DFT results

Within r²SCAN+rVV10, the etch step (*O)SiF3 + Cl2(g) → *OCl + SiClF3(g) (Cl2 breaking the last Si-O back bond; once the site has reacted with 1 HF) on α-quartz SiO2(0001) with 9.7 geminal silanols per nm² (1.44 nm² cell) (remark: not checked against measurements) is found to have a ΔE_ads prior to reaction (< 0 when bound) of -0.22 eV, a net energy change from isolated reactants to isolated products of 1.60 eV, a reaction energy before product desorption (relative to isolated reactants) of 1.11 eV and an E_des of the gaseous product of 0.50 eV.
Within ωB97M-V//r²SCAN+rVV10 with a CCSD(T) cluster correction, the etch step (*Si)2(*SiH)SiH + HF(g) → (*Si)(*SiH)SiHF + *SiH (HF breaking the Si-Si back bond) on Si(100)-(2×1), with one H on each dimer atom (1.18 nm² cell) (remark: not checked against measurements) is found to have a ΔE_ads before reaction (negative if bound) of -0.17 eV and an energy change from the separated reactants to the product of -0.42 eV.